Within r2SCAN meta-GGA, Ca2Pt4Zn3 (space group Cmce) is found to have an absorptive part of the interband relative permittivity at 0.5 eV of 105, an absorptive part of the interband relative permittivity at 0.75 eV of 56, an absorptive part of the interband relative permittivity at 1 eV of 35, an absorptive part of the interband relative permittivity at 1.25 eV of 28, an absorptive part of the interband relative permittivity at 1.5 eV of 25 and an absorptive part of the interband relative permittivity at 2 eV of 19.
Within r2SCAN meta-GGA, Ti2NiSb (space group P21/m) is found to have a reflectivity (450 nm) of 49 %, a reflectivity (550 nm) of 51 %, a reflectivity (633 nm) of 51 % and a reflectivity (650 nm) of 51 %.
AlNiZr (space group P6̄2m) was studied in r2SCAN meta-GGA, where its magnitude of the Al quadrupole coupling constant equals 2.79 MHz and its highest nuclear quadrupole resonance frequency of aluminum equals 0.817 MHz.
Zn₄Ag₂Pt₂Ba₃ (space group P3̄m1) was studied in r2SCAN meta-GGA, where its nearest-neighbour Pt–Zn distance equals 2.59 Å, its nearest-neighbour Ag–Zn distance equals 2.60 Å, its nearest-neighbour Ba–Zn distance equals 3.42 Å and its nearest-neighbour Ba–Pt distance equals 3.43 Å.
Na₄MgS₆C₆N₆ (space group P3̄1c) was studied in r2SCAN shifted to the HSE06 gap, where its n_o(589 nm) equals 1.93 and its index of refraction along c at a wavelength of 589 nm equals 1.63.
RbCsSiTe₃ (space group C2/m) was studied in r2SCAN+rVV10, where its effective electron mass in the b direction equals 0.67 m0, its electron mass 18° off the [101] direction equals 0.69 m0 and its electron mass 3° off the [101̄] direction equals 2.5 m0.
NaKGeO₃ (space group Pna2₁) was studied in r2SCAN meta-GGA, where its electron effective mass equals 0.45 m0.
Within r2SCAN+rVV10, Sr2NiRh (space group R3m) is found to have an average atomic basin volume of strontium from Bader analysis of 34.7 Å³, an average atomic basin volume of nickel from Bader analysis of 21.2 Å³ and an average atomic basin volume of rhodium from Bader analysis of 29.8 Å³.
RhLi₂Ge₂ (space group R3̄m) was studied in r2SCAN meta-GGA, where its average atomic basin volume of lithium from Bader analysis equals 3.3 Å³, its average atomic basin volume of rhodium from Bader analysis equals 21.6 Å³ and its average atomic basin volume of germanium from Bader analysis equals 20.1 Å³.
Mn₂KCs₂Br₇ (space group I4/mmm) was studied in HSE06 hybrid DFT, where its computed E_g^dir equals 4.67 eV.
LiBaCeS3 (space group Cmcm) was studied in r2SCAN+rVV10, where its net spin moment equals 0.0 Bohr magnetons per atom.
ZnPd₂Ca₈ (space group Cm) was studied in r2SCAN meta-GGA (remark: elastically unstable), where its C46 equals 2.1 GPa.
Within r2SCAN meta-GGA, SrAu6Ga2 (space group C2/m) is found to have a mean Bader effective charge Q_B of Sr of 1.50 e, a mean Bader effective charge Q_B of Au of -0.44 e and a mean Bader effective charge Q_B of Ga of 0.56 e.
Within r2SCAN+U, Mn₂Si₂O₇ (space group Cmcm) is found to have a net spin moment of 0.0 Bohr magnetons per atom.
Within r2SCAN meta-GGA, Zn₃AgMn (space group Cmcm) is found to have an electric field gradient V_zz at Mn of -3.16 ×10²¹ V/m², a Mn quadrupolar asymmetry parameter η_Q of 0.27, a magnitude of the Mn quadrupole coupling constant of 25.2 MHz, a highest nuclear quadrupole resonance frequency of manganese of 7.45 MHz, an electric field gradient V_zz at Ag of -3.72 ×10²¹ V/m² and an Ag quadrupolar asymmetry parameter η_Q of 0.00.
CdCs₄P₂ (space group R3̄m) was studied in r2SCAN+rVV10 shifted to the HSE06 gap, where its n(0) equals 2.30, its ε_∞ equals 5.30, its n(589 nm) equals 2.83, its long-wavelength birefringence equals 0.356, its optical birefringence at 589 nm equals 0.627 and its direct absorption onset at α = 1 μm⁻¹ equals 2.16 eV.